Computed values

GGA-PBEsol gives a (111) slab of cubic elemental silver (space group Fm-3m, No. 225) (12.0 Å thin film) a density of states within about 0.2 eV of the Fermi level of 0.291 states/eV per atom.
GGA-PBEsol gives a (100) slab of orthorhombic GePt2Si (space group Pmn21, No. 31) (3.6 Å thin film) a density of states within about 0.2 eV of the Fermi level of 0.469 states/eV per atom.
GGA-PBE predicts that the (11-20) surface of ZrTi2NbN4 (space group R3m) (4.6 Å film) has a density of states within about 0.2 eV of the Fermi level of 0.584 states/eV per atom.
GGA-PBE predicts that a (111) slab of cubic HfRh3 (space group Pm-3m, No. 221) (4.5 Å thin film) has a density of states within about 0.2 eV of the Fermi level of 1.226 states/eV per atom.
GGA-PBE gives a (10-10) slab of hexagonal Be2Mn (space group P63/mmc, No. 194) (3.6 Å thin film) (remark: doubtful) a density of states within about 0.2 eV of the Fermi level of 1.017 states/eV per atom.
RPBE predicts that a (11-20) film of CoAg (about 8 Å thick) has a density of states within about 0.2 eV of the Fermi level of 1.000 states/eV per atom, a spin polarisation near the Fermi level of -66.68 % and a largest spin moment on one atom of 1.792 μB.
GGA-PBEsol gives the (001) surface of Cr2TiS4 (space group C2/m) (10.6 Å film) a density of states within about 0.2 eV of the Fermi level of 0.703 states/eV per atom, a spin polarisation near the Fermi level of 26.59 % and a largest spin moment on one atom of 1.330 μB.
GGA-PBE gives a (100) slab of tetragonal Pt2Si2Y (space group P4/nmm, No. 129) (4.2 Å thin film) a density of states within about 0.2 eV of the Fermi level of 0.574 states/eV per atom.
GGA-PBE gives the (010) surface of Ta3CN2 (space group Ama2) (13.5 Å film) a density of states within about 0.2 eV of the Fermi level of 0.366 states/eV per atom.
GGA-PBEsol predicts that the (11-20) surface of Mg4AlSb (space group R-3m) (9.4 Å film) (remark: doubtful) has a density of states within about 0.2 eV of the Fermi level of 0.150 states/eV per atom.
WC gives the (100) surface of TiSi (space group Cmmm) (5.5 Å film) a density of states within about 0.2 eV of the Fermi level of 0.897 states/eV per atom.
LDA predicts that tetragonal IrScSi3 (space group I4mm, No. 107) has a density of states within about 0.2 eV of the Fermi level of 0.327 states/eV per atom.